{"compound": "bilayer of WSSe (S-W-Se from the bottom) on MoSSe (S-Mo-Se from the bottom) in AbA AcA stacking", "system": "sites lettered from the bottom, anions in capitals, strained to a common lattice", "method": "LDA", "remark": "not checked against measurements", "E − E(AbA BaB) [meV per unit cell]": 69.79, "interlayer distance between facing atomic planes [Å]": 3.682, "Δφ (electrostatic potential in vacuum, above minus below) [mV]": 1377.2}
{"compound": "antiparallel bilayer of H-MoTe2 in AbA CbC stacking", "system": "sites lettered from the bottom, anions in capitals", "method": "rev-vdW-DF2", "remark": "not checked against measurements; sensitive to the choice of valence shells", "E − E(AbA BaB) [meV per unit cell]": 44.51, "interlayer distance between facing atomic planes [Å]": 3.597}
{"compound": "bilayer of H-WSTe (Te-W-S from the bottom) on WSe2 with its upper layer shifted 7/12 of the cell's long diagonal from AbA AcA stacking", "system": "sites lettered from the bottom, anions in capitals, strained to a common lattice, AbA BaB is at 1/3", "method": "r²SCAN+rVV10", "remark": "not checked against measurements", "E − E(AbA BaB) [meV per unit cell]": 34.93, "interlayer distance between facing atomic planes [Å]": 3.648, "Δφ (electrostatic potential in vacuum, above minus below) [mV]": -1367.6}
{"compound": "bilayer of H-MoSTe (Te-Mo-S from the bottom) on MoSe2 midway between AbA BaB and AbA CbC stacking", "system": "sites lettered from the bottom, anions in capitals, strained to a common lattice", "method": "r²SCAN+rVV10", "remark": "not checked against measurements", "E − E(AbA BaB) [meV per unit cell]": 28.10, "interlayer distance between facing atomic planes [Å]": 3.602, "Δφ (electrostatic potential in vacuum, above minus below) [mV]": -1398.5}
{"compound": "bilayer of MoSSe (Se-Mo-S from the bottom) on WSe2 midway between AbA BaB and AbA CbC stacking", "system": "sites lettered from the bottom, anions in capitals, strained to a common lattice", "method": "rev-vdW-DF2 in Quantum ESPRESSO on VASP's geometries", "remark": "not checked against measurements; sensitive to the choice of valence shells", "E − E(AbA BaB) [meV per unit cell]": 22.62}
{"compound": "antiparallel bilayer of H-WTe2 on H-MoTe2 with its upper layer shifted 5/12 of the cell's long diagonal from AbA AcA stacking", "system": "sites lettered from the bottom, anions in capitals, strained to a common lattice, AbA BaB is at 1/3", "method": "r²SCAN+rVV10", "remark": "not checked against measurements", "E − E(AbA BaB) [meV per unit cell]": 15.67, "interlayer distance between facing atomic planes [Å]": 3.617, "Δφ (electrostatic potential in vacuum, above minus below) [mV]": 34.6}
{"compound": "antiparallel bilayer of MoSe2 with its upper layer shifted 5/6 of the cell's long diagonal from AbA AcA stacking", "system": "sites lettered from the bottom, anions in capitals, AbA BaB is at 1/3", "method": "r²SCAN+rVV10", "remark": "not checked against measurements", "E − E(AbA BaB) [meV per unit cell]": 50.64, "interlayer distance between facing atomic planes [Å]": 3.617}
{"compound": "monolayer H-WSTe (S–W–Te, S side down) stacked on monolayer MoSe2 in the AbA CbC configuration", "system": "sites lettered from the bottom, anions in capitals, strained to a common lattice", "method": "HSE06-D3(BJ) on r²SCAN+rVV10 geometries", "remark": "not checked against measurements; sensitive to the layer spacing, which this method didn't relax", "E − E(AbA BaB) [meV per unit cell]": 9.52}
{"compound": "bilayer of MoSSe (S-Mo-Se from the bottom) on MoSe2 in AbA AcA stacking", "system": "sites lettered from the bottom, anions in capitals, strained to a common lattice", "method": "HSE06-D3(BJ) on r²SCAN+rVV10 geometries", "remark": "not checked against measurements; sensitive to the layer spacing, which this method didn't relax", "E − E(AbA BaB) [meV per unit cell]": 122.79}
{"compound": "bilayer of WSSe (Se-W-S from the bottom) on WSSe (S-W-Se from the bottom) in AbA AcA stacking", "system": "sites lettered from the bottom, anions in capitals", "method": "rev-vdW-DF2", "remark": "not checked against measurements; sensitive to the choice of valence shells", "E − E(AbA BaB) [meV per unit cell]": 70.95, "interlayer distance between facing atomic planes [Å]": 3.769}
{"compound": "an antiparallel bilayer of WS2 on MoS2 in AbA AcA stacking", "system": "sites lettered from the bottom, anions in capitals, strained to a common lattice", "method": "optB86b-vdW", "remark": "not checked against measurements; sensitive to the choice of valence shells", "E − E(AbA BaB) [meV per unit cell]": 66.13, "interlayer distance between facing atomic planes [Å]": 3.613}
{"compound": "bilayer of MoSSe (S-Mo-Se from the bottom) on MoSSe (Se-Mo-S from the bottom) midway between AbA BaB and AbA CbC stacking", "system": "sites lettered from the bottom, anions in capitals", "method": "HSE06-D3(BJ) on r²SCAN+rVV10 geometries", "remark": "not checked against measurements; sensitive to the layer spacing, which this method didn't relax", "E − E(AbA BaB) [meV per unit cell]": 24.14}